Calculated properties

crystal & symmetry & system & method & remark & result \\
\hline
Ag$_2$Zn$_8$Ga(100) & C2/m & thickness t = 20.1 Å & DFT (r2SCAN) & doubtful & DOS near E$_F$ (about ±0.2 eV) 0.265 states/eV per atom \\
SrAg$_3$Ga$_2$(110) & C2/m & thickness t = 8.2 Å & r²SCAN+SOC & - & DOS near E$_F$ (about ±0.2 eV) 0.515 states/eV per atom \\
Co$_2$NiAg(110) & P4mm & thickness t = 7.3 Å & DFT (PBEsol) & - & DOS near E$_F$ (about ±0.2 eV) 1.004 states/eV per atom; spin polarisation of the electronic states near the Fermi level -67.93 %; maximum local spin moment 1.819 μB \\
Mg3In2Ga & - & (010) film, about 14 Å thick ({110} on the underlying tetragonal axes) & HISS & doubtful & DOS near E$_F$ (about ±0.2 eV) 0.334 states/eV per atom \\
FeNiCu$_2$(110) & P4mm & thickness t = 3.5 Å & DFT (r2SCAN) & - & DOS near E$_F$ (about ±0.2 eV) 0.664 states/eV per atom; spin polarisation of the electronic states near the Fermi level -54.49 %; maximum local spin moment 3.178 μB \\
VMo(010) & Pmmn & thickness t = 13.0 Å & DFT-LDA & - & DOS near E$_F$ (about ±0.2 eV) 1.001 states/eV per atom \\
TaRu$_3$Ge$_2$(110) & P4/mmm & thickness t = 8.5 Å & DFT-LDA & - & DOS near E$_F$ (about ±0.2 eV) 0.419 states/eV per atom \\
Ni2PTe2 & P63/mmc & sheet, 1 layer & r²SCAN+D3(BJ) & - & DOS near E$_F$ (about ±0.2 eV) 0.480 states/eV per atom \\
NbWS$_3$Se & P2$_1$/m & nanosheet, 1 monolayer & DFT-LDA & - & DOS near E$_F$ (about ±0.2 eV) 0.451 states/eV per atom \\
CsCl-type LaAg(110) & Pm-3m & thickness t = 13.3 Å & hybrid DFT (HSE06) & - & DOS near E$_F$ (about ±0.2 eV) 0.791 states/eV per atom \\
Sr$_2$GeAsSb(010) & P-1 & thickness t = 14.0 Å & r²SCAN+D3(BJ)-ATM & - & DOS near E$_F$ (about ±0.2 eV) 0.093 states/eV per atom \\
TaMoS3Se & Pmc21 & sheet, 1 layer & DFT-LDA & - & DOS near E$_F$ (about ±0.2 eV) 0.445 states/eV per atom \\